1. cubic AlTa₃N₄ [Pm3̄m, #221]: r²SCAN film strain on (001) diamond for the best lattice match with symmetry preserved 15.6 %, minimum coincidence cell area on a diamond(001) substrate for lattice mismatch up to 2% 133 Å², ε_misfit for the best simple lattice match to diamond(001) without symmetry breaking 15.6 %, in-plane strain ε at the optimal simple epitaxial match with diamond(001) 15.6 %